{"formula": "SiO2/GaN structure with polar interfaces", "case": "Ga atom (bonded to 2 O at 1.81 to 1.85 Å, 1 N at 2.20 Å and 1 Si at 2.48 Å; 1.3 Å from the defect's centre; 1.4 Å into the amorphous SiO2 from the interface at the N face (000-1) of GaN) at an O vacancy (charge 0; 1.7 Å into the amorphous SiO2 from the interface at the N face (000-1) of GaN) in a stack", "xc": "r2SCAN ΔSCF on HSE06 geometries", "remark": "atoms' shifts narrowly missed their lab check; one small model of the interface", "core-level Ga 2p binding-energy shift (relative to the same atom without the defect) [eV]": -0.04}
{"formula": "amorphous gallium-zinc oxide (5:1 Ga:Zn)", "case": "Ga atom (with a share of the trapped electrons; neighbours O at 1.92, 1.95, 2.00 and 2.01 Å; nearest metal Ga at 2.53 Å; 1.65 Å from the defect) at an O vacancy (charge 0; the missing O was bonded to 3 Ga; nearest metals Ga at 1.5 Å, Ga at 1.6 Å, Ga at 2.3 Å, Ga at 3.4 Å and Ga at 3.4 Å)", "xc": "r2SCAN ΔSCF", "remark": "not checked against measurements; a learned potential made the glass", "core-level Ga 2p binding-energy shift (relative to its element's mean in the defect-free film) [eV]": -0.56}
{"formula": "amorphous gallium-zinc oxide (2:1 Ga:Zn)", "case": "Ga atom (neighbours O at 1.83, 1.83, 1.83 and 1.89 Å; nearest metal Zn at 2.73 Å; 3.57 Å from the defect) at interstitial H (charge +1; as a hydroxyl; nearest metals Ga at 2.2 Å, Ga at 2.4 Å, Ga at 2.6 Å, Ga at 3.1 Å and Zn at 3.3 Å)", "xc": "LAK ΔSCF on r2SCAN geometries", "remark": "not checked against measurements; a learned potential made the glass; without the cell's charged background, about 0.2 eV higher per unit of positive charge", "core-level Ga 2p binding-energy shift (relative to its element's mean in the defect-free film) [eV]": -0.13}
{"formula": "wurtzite GaN", "case": "Be-As pair (Be_Ga–As_N), charge -1, atom: Ga with 3 N at 1.94 to 1.95 Å and 1 As at 2.26 Å, 2.3 Å from the defect", "xc": "PBEsol ΔSCF on r2SCAN geometries", "remark": "such values missed their lab check, which had only other elements", "core-level Ga 2p binding-energy shift (relative to the perfect crystal) [eV]": -0.60}
{"formula": "amorphous indium-gallium oxide (1:5 In:Ga)", "case": "Ga atom (neighbours O at 1.83, 1.86 and 1.87 Å; H at 1.58 Å; nearest metal Ga at 2.93 Å; 1.58 Å from the defect) at an O vacancy holding two H (charge 0; as two H on metals; the missing O was bonded to 3 Ga; nearest metals Ga at 1.9 Å, Ga at 2.0 Å, Ga at 2.1 Å, Ga at 3.7 Å and Ga at 3.9 Å)", "xc": "r2SCAN ΔSCF", "remark": "not checked against measurements; a learned potential made the glass", "core-level Ga 2p binding-energy shift (relative to its element's mean in the defect-free film) [eV]": 0.19}
{"formula": "amorphous InGaZnO_x (In/Ga/Zn molar ratio 1/4/1)", "case": "nearest metal to an H on metal at an O vacancy holding one H (charge -1; with two electrons trapped on metals)", "xc": "HSE06 ΔSCF on r2SCAN geometries", "remark": "not checked against measurements; a learned potential made the glass; without the cell's charged background, about 0.2 eV higher per unit of positive charge; some sites may ionize in a larger cell; some sites include a lasting rearrangement of the glass; most sites are probably less stable than at charge +1", "core-level Ga 2p binding-energy shift (relative to its element's mean in the defect-free film, mean over 19 sites where that is Ga) [eV]": -0.29, "core-level Ga 2p binding-energy shift (relative to its element's mean in the defect-free film, lowest of 19 sites where that is Ga) [eV]": -0.79, "core-level Ga 2p binding-energy shift (relative to its element's mean in the defect-free film, highest of 19 sites where that is Ga) [eV]": 0.35, "core-level Ga 2p binding-energy shift (relative to its element's mean in the defect-free film, mean over the 13 sites where it's bonded to 3 O and 1 H) [eV]": -0.25, "core-level Ga 2p binding-energy shift (relative to its element's mean in the defect-free film, mean over the 6 sites where it's bonded to 4 O and 1 H) [eV]": -0.37, "core-level Zn 2p binding-energy shift (relative to its element's mean in the defect-free film, mean over 6 sites where that is Zn) [eV]": -0.01}
{"formula": "amorphous Ga-Zn oxide (Ga:Zn = 1:2)", "case": "Ga atom (neighbours O at 1.84, 1.86 and 1.91 Å; H at 1.58 Å; nearest metal Zn at 2.96 Å; 1.58 Å from the defect) at an O vacancy holding one H (charge +1; as H on metal; the missing O was bonded to 1 Ga and 3 Zn; nearest metals Ga at 1.7 Å, Zn at 2.2 Å, Zn at 2.3 Å, Zn at 2.6 Å and Zn at 3.4 Å)", "xc": "HSE06 ΔSCF on r2SCAN geometries", "remark": "not checked against measurements; a learned potential made the glass; without the cell's charged background, about 0.2 eV higher per unit of positive charge", "core-level Ga 2p binding-energy shift (relative to its element's mean in the defect-free film) [eV]": 0.03}
{"formula": "amorphous indium-gallium oxide (2:1 In:Ga)", "case": "Ga atom (with a share of the trapped electrons; neighbours O at 1.85, 1.87 and 1.92 Å; nearest metal In at 2.68 Å; 1.71 Å from the defect) at an O vacancy (charge 0; the missing O was bonded to 2 In and 2 Ga; nearest metals In at 1.7 Å, Ga at 1.7 Å, In at 2.1 Å, Ga at 2.9 Å and Ga at 3.6 Å)", "xc": "LAK ΔSCF on r2SCAN geometries", "remark": "not checked against measurements; a learned potential made the glass; includes a lasting rearrangement of the glass", "core-level Ga 2p binding-energy shift (relative to its element's mean in the defect-free film) [eV]": -0.38}
{"formula": "Ga2O3 in the amorphous phase", "case": "Ga atom (neighbours O at 1.87, 1.87 and 1.87 Å; H at 1.52 Å; nearest metal Ga at 2.94 Å; 1.52 Å from the defect) at an O vacancy holding one H (charge -1; as H on metal; the missing O was bonded to 3 Ga; nearest metals Ga at 1.6 Å, Ga at 1.9 Å, Ga at 2.1 Å, Ga at 3.2 Å and Ga at 3.4 Å)", "xc": "HSE06 ΔSCF on r2SCAN geometries", "remark": "not checked against measurements; a learned potential made the glass; metals trap two of the electrons; without the cell's charged background, about 0.2 eV higher per unit of positive charge", "core-level Ga 2p binding-energy shift (relative to its element's mean in the defect-free film) [eV]": -0.27}
{"formula": "amorphous gallium-zinc oxide (1:1 Ga:Zn)", "case": "Ga atom (with a share of the trapped electrons; neighbours O at 1.88, 1.91 and 1.92 Å; nearest metal Ga at 2.54 Å; 1.66 Å from the defect) at an O vacancy (charge 0; the missing O was bonded to 2 Ga and 1 Zn; nearest metals Ga at 1.5 Å, Ga at 1.7 Å, Zn at 2.5 Å, Ga at 3.5 Å and Ga at 3.8 Å)", "xc": "r2SCAN ΔSCF", "remark": "not checked against measurements; a learned potential made the glass", "core-level Ga 2p binding-energy shift (relative to its element's mean in the defect-free film) [eV]": 0.01}
{"formula": "Si3N4 on the polar faces of Al0.25Ga0.75N", "case": "Ga atom (bonded to 3 N at 1.96 to 1.98 Å; 1.9 Å from the defect's centre; 5.8 Å into the Al0.25Ga0.75N from the interface at the metal face (0001) of Al0.25Ga0.75N) at an N vacancy (charge +1; 5.8 Å into the Al0.25Ga0.75N from the interface at the N face (000-1) of Al0.25Ga0.75N) in a stack", "xc": "r2SCAN ΔSCF on HSE06 geometries", "remark": "atoms' shifts narrowly missed their lab check; one small model of the interface", "core-level Ga 2p binding-energy shift (relative to the mean line inside the Al0.25Ga0.75N without the defect) [eV]": 0.27}
{"formula": "amorphous InGaZnO_x (In/Ga/Zn molar ratio 3/1/1)", "case": "Ga atom (with a share of the trapped electrons; neighbours O at 1.91, 1.91 and 2.01 Å; nearest metal In at 2.86 Å; 1.44 Å from the defect) at an O vacancy with one H 2.9 Å away (charge -1; as H on metal; the missing O was bonded to 2 In, 1 Ga and 1 Zn; the metals nearest to the vacant site are Ga at 1.4 Å, In at 2.0 Å, In at 2.2 Å, Zn at 2.4 Å and Ga at 3.2 Å)", "xc": "r2SCAN ΔSCF", "remark": "not checked against measurements; a learned potential made the glass; the structure isn't a minimum in HSE06; it may ionize in a larger cell; metals trap two of the electrons, and in HSE06 such forms are almost never as stable as charge +1; without the cell's charged background, about 0.2 eV higher per unit of positive charge", "core-level Ga 2p binding-energy shift (relative to its element's mean in the defect-free film) [eV]": -0.54}